Relaxed structures from a DFT study of N on C's site at the Lomer edge dislocation in C (Fd-3m)

They can include metastable forms and reference structures, such as a clean host or a free molecule. Learned potentials proposed many of the starting structures, and made any amorphous part.

The defect in the dipole's cell (C559N, charge -1), relaxed in r2SCAN:
560
Lattice="12.608 -12.6352 -1.2587 12.6073 12.6352 1.2585 0 0 10.0687" pbc="T T T"
C 12.609 -11.269 0
C 13.981 -10.378 0
C 11.471 -10.327 0.003
C 12.907 -7.666 0
C 15.443 -7.69 -0.001
C 7.963 -7.587 0.008
C 10.432 -7.634 0.001
C 9.215 -6.751 0.005
C 11.682 -6.76 0.001
C 14.186 -6.772 -0.001
C 16.746 -6.785 -0.001
C 5.482 -4.234 0.003
C 7.961 -4.233 0.003
C 10.394 -4.134 0.002
C 12.858 -4.072 0
C 15.397 -4.038 0.001
C 17.99 -3.99 0.01
C 20.623 -3.947 -0.018
C 6.722 -3.435 0.002
C 4.312 -3.306 0.002
C 9.132 -3.306 0.002
C 11.552 -3.192 0
C 14.052 -3.151 -0.001
C 16.622 -3.097 -0.001
C 22.014 -3.068 -0.012
C 19.257 -2.997 -0.02
C 5.923 -0.847 0.001
C 7.522 -0.847 0.001
C 0.991 -0.468 0
C 3.499 -0.545 0
C 9.948 -0.545 0
C 12.461 -0.473 -0.001
C 14.992 -0.429 -0.004
C 23.682 -0.412 -0.001
C 17.592 -0.339 -0.019
C 21.115 -0.304 -0.029
N 19.333 2.563 1.08
C 19.303 -2.07 1.238
C 17.769 -1.192 1.25
C 20.899 -1.176 1.234
C 18.265 1.668 1.203
C 20.407 1.675 1.204
C 17.003 2.439 1.246
C 21.666 2.449 1.248
C 12.467 -12.157 1.257
C 14.065 -9.484 1.258
C 11.561 -9.439 1.26
C 12.867 -8.561 1.259
C 15.411 -8.602 1.258
C 10.396 -8.503 1.26
C 6.721 -5.904 1.264
C 9.22 -5.897 1.263
C 11.682 -5.877 1.259
C 14.184 -5.865 1.259
C 16.743 -5.86 1.261
C 19.322 -5.843 1.255
C 5.47 -5.07 1.262
C 7.973 -5.069 1.262
C 10.431 -5.005 1.259
C 12.902 -4.969 1.258
C 15.435 -4.95 1.258
C 18.015 -4.915 1.259
C 6.722 -2.625 1.26
C 4.378 -2.439 1.26
C 9.067 -2.438 1.26
C 11.464 -2.298 1.259
C 13.972 -2.254 1.257
C 16.569 -2.186 1.256
C 22.079 -2.176 1.25
C 5.637 -1.675 1.26
C 7.808 -1.675 1.26
C 3.317 -1.433 1.259
C 10.128 -1.433 1.259
C 12.602 -1.36 1.258
C 15.135 -1.311 1.256
C 23.529 -1.3 1.255
C 5.168 1.19 1.258
C 8.277 1.191 1.258
C 2.535 1.312 1.258
C 10.912 1.311 1.258
C 13.451 1.36 1.257
C 15.936 1.429 1.252
C 22.744 1.449 1.257
C 6.722 2.077 1.258
C 3.976 2.186 1.258
C 9.468 2.188 1.258
C 12.074 2.256 1.258
C 14.592 2.297 1.256
C 5.424 4.907 1.257
C 8.014 4.911 1.256
C 10.604 4.952 1.257
C 13.145 4.968 1.258
C 15.621 4.997 1.259
C 18.089 5.046 1.266
C 6.717 5.852 1.256
C 9.295 5.862 1.255
C 11.862 5.867 1.257
C 14.368 5.874 1.259
C 16.836 5.882 1.263
C 19.329 5.89 1.263
C 15.655 8.501 1.26
C 10.638 8.612 1.255
C 13.189 8.566 1.258
C 14.498 9.445 1.259
C 11.996 9.493 1.256
C 12.609 -11.271 2.516
C 13.981 -10.379 2.516
C 11.472 -10.332 2.516
C 12.909 -7.665 2.517
C 15.443 -7.69 2.517
C 7.985 -7.557 2.534
C 10.435 -7.631 2.52
C 11.685 -6.759 2.518
C 14.187 -6.772 2.516
C 16.746 -6.785 2.516
C 6.722 -6.732 2.526
C 9.227 -6.734 2.529
C 5.481 -4.232 2.52
C 7.962 -4.232 2.52
C 10.396 -4.133 2.518
C 12.862 -4.071 2.517
C 15.405 -4.034 2.515
C 18.007 -3.972 2.513
C 20.635 -3.96 2.509
C 6.722 -3.434 2.519
C 4.31 -3.305 2.519
C 9.133 -3.304 2.519
C 11.555 -3.191 2.517
C 14.058 -3.149 2.515
C 16.641 -3.089 2.513
C 22.009 -3.079 2.51
C 19.32 -2.99 2.506
C 5.923 -0.847 2.518
C 7.522 -0.847 2.518
C 0.983 -0.47 2.516
C 3.496 -0.545 2.517
C 9.949 -0.545 2.517
C 12.464 -0.473 2.516
C 15.001 -0.424 2.513
C 23.663 -0.418 2.513
C 17.612 -0.298 2.504
C 21.051 -0.292 2.499
C 5.001 0.313 2.517
C 8.444 0.313 2.517
C 2.394 0.427 2.517
C 11.052 0.427 2.516
C 13.589 0.474 2.515
C 16.11 0.547 2.512
C 22.56 0.558 2.512
C 18.547 0.875 2.503
C 20.122 0.879 2.502
C 6.722 3.002 2.516
C 4.042 3.09 2.516
C 9.401 3.093 2.516
C 11.988 3.151 2.516
C 14.498 3.189 2.516
C 16.93 3.297 2.518
C 21.734 3.303 2.519
C 5.408 3.973 2.516
C 8.033 3.976 2.515
C 10.638 4.038 2.515
C 13.187 4.071 2.516
C 15.66 4.127 2.517
C 18.095 4.226 2.542
C 20.566 4.229 2.543
C 16.831 6.736 2.521
C 9.293 6.793 2.512
C 11.861 6.776 2.515
C 14.367 6.758 2.517
C 15.618 7.63 2.518
C 8.007 7.747 2.507
C 10.605 7.697 2.513
C 13.145 7.668 2.516
C 14.587 10.338 2.517
C 12.078 10.387 2.515
C 13.452 11.278 2.516
C 19.331 3.516 2.723
C 12.471 -12.157 3.773
C 14.067 -9.485 3.774
C 11.565 -9.438 3.773
C 12.868 -8.561 3.773
C 15.41 -8.603 3.774
C 10.402 -8.5 3.777
C 6.722 -5.898 3.782
C 9.225 -5.889 3.783
C 11.684 -5.875 3.776
C 14.186 -5.863 3.774
C 16.747 -5.854 3.773
C 19.326 -5.842 3.773
C 5.468 -5.066 3.781
C 7.975 -5.065 3.78
C 10.435 -5 3.78
C 12.904 -4.968 3.775
C 15.44 -4.947 3.773
C 18.027 -4.903 3.772
C 6.722 -2.624 3.778
C 4.377 -2.438 3.777
C 9.067 -2.438 3.777
C 11.466 -2.297 3.775
C 13.976 -2.253 3.773
C 16.579 -2.181 3.769
C 22.075 -2.175 3.768
C 19.32 -2.069 3.769
C 5.636 -1.675 3.777
C 7.808 -1.675 3.777
C 3.315 -1.433 3.776
C 10.129 -1.433 3.776
C 12.603 -1.36 3.774
C 15.138 -1.309 3.772
C 23.522 -1.303 3.771
C 17.776 -1.183 3.767
C 20.885 -1.175 3.767
C 5.168 1.19 3.775
C 8.276 1.191 3.775
C 2.535 1.311 3.775
C 10.911 1.312 3.775
C 13.447 1.361 3.774
C 15.924 1.433 3.774
C 22.742 1.44 3.774
C 18.25 1.679 3.781
C 20.416 1.683 3.781
C 6.722 2.077 3.775
C 3.976 2.186 3.775
C 9.468 2.188 3.775
C 12.072 2.256 3.774
C 14.586 2.297 3.774
C 16.988 2.435 3.778
C 21.677 2.441 3.777
C 19.332 2.633 3.832
C 5.424 4.907 3.774
C 8.014 4.911 3.774
C 10.604 4.952 3.774
C 13.143 4.969 3.775
C 15.618 5 3.778
C 18.067 5.076 3.792
C 6.719 5.852 3.773
C 9.295 5.862 3.772
C 11.861 5.867 3.774
C 14.366 5.874 3.776
C 16.824 5.899 3.787
C 15.653 8.502 3.777
C 10.638 8.608 3.772
C 13.186 8.566 3.775
C 14.495 9.445 3.775
C 11.989 9.49 3.773
C 12.615 -11.269 5.032
C 13.984 -10.379 5.032
C 11.479 -10.328 5.028
C 12.909 -7.666 5.033
C 15.443 -7.69 5.031
C 7.978 -7.567 5.041
C 10.437 -7.63 5.035
C 11.685 -6.758 5.034
C 14.187 -6.772 5.032
C 16.745 -6.785 5.03
C 6.722 -6.735 5.039
C 9.224 -6.739 5.039
C 5.481 -4.231 5.038
C 7.962 -4.23 5.038
C 10.397 -4.131 5.037
C 12.862 -4.071 5.033
C 15.405 -4.034 5.029
C 18.007 -3.972 5.03
C 20.635 -3.961 5.033
C 6.722 -3.433 5.037
C 4.31 -3.304 5.037
C 9.133 -3.304 5.037
C 11.555 -3.19 5.035
C 14.059 -3.149 5.031
C 16.641 -3.089 5.028
C 22.009 -3.079 5.031
C 19.32 -2.991 5.034
C 5.923 -0.848 5.035
C 7.522 -0.847 5.035
C 0.985 -0.471 5.033
C 3.497 -0.545 5.034
C 9.948 -0.545 5.034
C 12.462 -0.473 5.033
C 14.996 -0.426 5.031
C 23.667 -0.42 5.031
C 17.605 -0.315 5.03
C 21.058 -0.31 5.034
C 5.001 0.312 5.034
C 8.444 0.313 5.034
C 2.395 0.427 5.034
C 11.051 0.427 5.034
C 13.586 0.474 5.032
C 16.102 0.543 5.031
C 22.568 0.554 5.031
C 18.533 0.841 5.033
C 20.136 0.845 5.034
C 6.722 3.001 5.033
C 4.042 3.09 5.033
C 9.401 3.093 5.033
C 11.986 3.151 5.033
C 14.493 3.19 5.034
C 16.918 3.3 5.039
C 21.745 3.307 5.037
C 5.408 3.973 5.033
C 8.033 3.976 5.033
C 10.637 4.038 5.033
C 13.185 4.072 5.034
C 15.654 4.13 5.036
C 18.088 4.23 5.049
C 20.573 4.232 5.048
C 16.825 6.745 5.041
C 9.295 6.79 5.032
C 11.86 6.775 5.033
C 14.365 6.759 5.035
C 15.615 7.634 5.038
C 8.011 7.74 5.031
C 10.604 7.695 5.031
C 13.144 7.669 5.033
C 14.585 10.338 5.034
C 12.074 10.385 5.031
C 13.449 11.277 5.033
C 19.331 3.429 5.08
C 12.478 -12.156 6.29
C 14.068 -9.484 6.291
C 11.566 -9.439 6.291
C 12.869 -8.561 6.291
C 15.411 -8.602 6.291
C 10.402 -8.501 6.292
C 6.722 -5.902 6.297
C 9.221 -5.895 6.297
C 11.683 -5.876 6.293
C 14.184 -5.865 6.29
C 16.743 -5.86 6.285
C 19.322 -5.843 6.29
C 5.469 -5.068 6.296
C 7.974 -5.067 6.296
C 10.433 -5.003 6.296
C 12.903 -4.968 6.292
C 15.435 -4.95 6.288
C 18.015 -4.916 6.285
C 6.722 -2.624 6.295
C 4.378 -2.438 6.295
C 9.067 -2.438 6.295
C 11.464 -2.297 6.293
C 13.971 -2.255 6.29
C 16.568 -2.189 6.287
C 22.081 -2.179 6.292
C 19.303 -2.074 6.301
C 5.637 -1.675 6.295
C 7.808 -1.675 6.294
C 3.317 -1.433 6.293
C 10.128 -1.433 6.293
C 12.601 -1.36 6.292
C 15.133 -1.313 6.289
C 23.532 -1.301 6.29
C 17.764 -1.198 6.287
C 20.904 -1.181 6.302
C 5.169 1.19 6.293
C 8.276 1.191 6.293
C 2.538 1.312 6.292
C 10.91 1.311 6.292
C 13.445 1.36 6.291
C 15.921 1.428 6.291
C 22.76 1.448 6.286
C 18.249 1.661 6.295
C 20.424 1.669 6.294
C 6.722 2.077 6.292
C 3.977 2.186 6.292
C 9.467 2.188 6.292
C 12.071 2.256 6.292
C 14.584 2.296 6.292
C 16.987 2.429 6.294
C 21.683 2.439 6.291
C 19.334 2.617 6.309
C 5.424 4.907 6.291
C 8.014 4.91 6.291
C 10.603 4.952 6.292
C 13.143 4.969 6.292
C 15.616 5.001 6.295
C 18.074 5.067 6.3
C 6.719 5.852 6.291
C 9.295 5.862 6.292
C 11.86 5.867 6.292
C 14.365 5.876 6.294
C 16.827 5.894 6.298
C 15.652 8.504 6.295
C 10.637 8.608 6.29
C 13.186 8.566 6.292
C 14.494 9.446 6.294
C 11.989 9.491 6.291
C 12.615 -11.269 7.55
C 11.478 -10.329 7.549
C 15.443 -7.69 7.55
C 14.186 -6.772 7.55
C 16.746 -6.785 7.548
C 15.396 -4.039 7.545
C 17.99 -3.991 7.533
C 14.051 -3.152 7.549
C 16.62 -3.1 7.543
C 14.99 -0.429 7.549
C 23.684 -0.413 7.545
C 17.594 -0.333 7.546
C 13.584 0.472 7.549
C 16.101 0.535 7.547
C 22.591 0.571 7.532
C 18.537 0.819 7.544
C 20.153 0.833 7.544
C 16.919 3.297 7.55
C 21.747 3.305 7.549
C 19.332 3.426 7.545
C 5.408 3.973 7.55
C 12.079 10.386 7.549
C 13.984 -10.378 7.55
C 12.908 -7.666 7.551
C 7.972 -7.575 7.554
C 10.435 -7.632 7.552
C 11.684 -6.759 7.551
C 9.22 -6.745 7.555
C 5.482 -4.233 7.555
C 7.961 -4.233 7.555
C 10.394 -4.134 7.554
C 12.858 -4.072 7.55
C 20.623 -3.948 7.561
C 6.722 -3.434 7.554
C 4.312 -3.306 7.554
C 9.132 -3.305 7.554
C 11.552 -3.192 7.552
C 22.016 -3.071 7.554
C 19.257 -2.998 7.56
C 5.924 -0.847 7.553
C 7.522 -0.847 7.553
C 0.992 -0.469 7.55
C 3.499 -0.545 7.552
C 9.948 -0.545 7.552
C 12.459 -0.473 7.55
C 21.114 -0.298 7.555
C 5.002 0.313 7.552
C 8.444 0.313 7.552
C 2.398 0.427 7.551
C 11.05 0.426 7.551
C 6.722 3.001 7.55
C 4.043 3.09 7.55
C 9.401 3.093 7.551
C 11.986 3.151 7.551
C 14.493 3.189 7.551
C 8.033 3.976 7.55
C 10.637 4.038 7.551
C 13.185 4.071 7.551
C 15.654 4.128 7.552
C 18.09 4.225 7.552
C 20.572 4.228 7.552
C 16.829 6.739 7.556
C 9.293 6.793 7.552
C 11.86 6.776 7.55
C 14.366 6.759 7.552
C 15.617 7.632 7.554
C 8.007 7.747 7.555
C 10.604 7.696 7.55
C 13.145 7.669 7.551
C 14.587 10.339 7.552
C 13.453 11.278 7.55
C 12.476 -12.156 8.809
C 14.066 -9.484 8.809
C 11.563 -9.439 8.809
C 12.867 -8.562 8.81
C 15.411 -8.601 8.809
C 10.4 -8.501 8.809
C 6.722 -5.906 8.815
C 9.218 -5.9 8.815
C 11.682 -5.877 8.811
C 14.184 -5.865 8.809
C 16.744 -5.857 8.808
C 19.321 -5.843 8.807
C 5.47 -5.071 8.814
C 7.973 -5.07 8.814
C 10.43 -5.006 8.813
C 12.901 -4.969 8.81
C 15.435 -4.949 8.808
C 18.018 -4.912 8.807
C 6.723 -2.625 8.812
C 4.38 -2.439 8.812
C 9.066 -2.439 8.812
C 11.461 -2.298 8.81
C 13.96 -2.255 8.808
C 16.528 -2.194 8.803
C 19.073 -2.14 8.803
C 22.135 -2.149 8.803
C 5.638 -1.675 8.812
C 7.808 -1.675 8.812
C 3.32 -1.433 8.811
C 10.127 -1.434 8.811
C 12.596 -1.362 8.809
C 15.118 -1.319 8.806
C 23.562 -1.305 8.806
C 17.733 -1.249 8.8
C 21.096 -1.098 8.798
C 5.17 1.19 8.81
C 8.276 1.191 8.81
C 2.538 1.312 8.809
C 10.91 1.311 8.81
C 13.445 1.36 8.809
C 15.922 1.425 8.805
C 22.758 1.446 8.805
C 18.25 1.652 8.789
C 20.426 1.665 8.789
C 6.722 2.077 8.809
C 3.977 2.186 8.809
C 9.468 2.187 8.809
C 12.072 2.256 8.809
C 14.585 2.294 8.808
C 16.988 2.425 8.802
C 21.684 2.438 8.802
C 19.334 2.609 8.772
C 5.424 4.906 8.808
C 8.014 4.911 8.808
C 10.604 4.952 8.809
C 13.144 4.969 8.809
C 15.618 4.999 8.81
C 18.08 5.058 8.812
C 6.717 5.852 8.808
C 9.295 5.862 8.809
C 11.861 5.867 8.809
C 14.367 5.875 8.81
C 16.831 5.888 8.814
C 19.329 5.896 8.813
C 15.655 8.501 8.812
C 10.639 8.61 8.808
C 13.189 8.566 8.809
C 14.498 9.445 8.811
C 11.996 9.492 8.809
C 18.536 0.802 10.034
C 20.153 0.817 10.034
C 19.331 3.403 10.017
C 5.002 0.313 10.069
C 8.444 0.313 10.069
C 2.397 0.427 10.069
C 11.051 0.426 10.068
C 13.587 0.472 10.067
C 16.105 0.535 10.061
C 22.587 0.571 10.077
C 6.722 3.001 10.068
C 4.042 3.09 10.068
C 9.401 3.093 10.068
C 11.987 3.151 10.068
C 14.496 3.188 10.067
C 16.921 3.296 10.061
C 21.744 3.305 10.062
C 5.408 3.973 10.067
C 8.033 3.976 10.067
C 10.638 4.038 10.067
C 13.187 4.071 10.068
C 15.656 4.128 10.066
C 18.095 4.214 10.068
C 20.567 4.217 10.069
C 16.832 6.734 10.073
C 9.294 6.793 10.066
C 11.861 6.776 10.067
C 14.367 6.758 10.069
C 15.619 7.629 10.071
C 8.007 7.745 10.065
C 10.605 7.697 10.066
C 13.146 7.669 10.068
C 14.594 10.339 10.069
C 12.101 10.391 10.067
C 13.463 11.278 10.068
